[r2SCAN] NbNi6Be in Pm-3m, cubic, (100) facet: surface energy = 2.52 J/m2
[r²SCAN+rVV10] Cd4BeTe5 in I-4: binding energy of a hydrogen-like donor = 15.3 meV, orbital radius of a hydrogen-like donor = 45.1 Å, static permittivity that screens a point charge = 10.4
[an optimally tuned hybrid (PBE-based, with a spin-orbit correction)] K2VSbSeS4 in Pnma, orthorhombic: calculated excess of the least direct gap over the band gap, by the optimally tuned hybrid = 0.00 eV
[r2SCAN] Mg6FeRh3B20 in Pm, monoclinic: formation energy = -0.17 eV/atom
[r²SCANh] Ga15TiSn7IrO40 in P1, triclinic: calculated band gap = 1.98 eV
[r2SCAN] Ge(CN2)2 in P-4n2: volume = 16.5 Å³/atom
[r2SCAN] LiAl3 in I4/mmm: formation energy = -0.07 eV/atom
[r2SCAN] lithium zinc vanadate (LiZnVO4) in R3, rhombohedral: density = 3.43 g/cm³, energy above competing phases = -20 meV/atom, cohesive energy = 5.05 eV/atom; vs observed: LiZnVO4 (spinel, Fd-3m): density 4.34 g/cm³ (high-pressure spinel form, X-ray density)
[RPBE] Pd3Pb2S2 in R-3m, (0001) surface: adsorption energy of O by RPBE = 1.70 eV, adsorption energy of CO by RPBE = -0.18 eV, adsorption energy of O less that of CO by RPBE = 1.87 eV
[r²SCAN+U+rVV10] Cu2CdO4 in I41/a: calculated band gap = 0.60 eV
[r²SCAN+rVV10] KBeAs in P6_3/mmc, hexagonal, (11-24) facet: surface energy = 0.65 J/m2
[r²SCAN+U] Ta2MoO6 in P-31m, trigonal: shear modulus = 93 GPa, Young's modulus = 241 GPa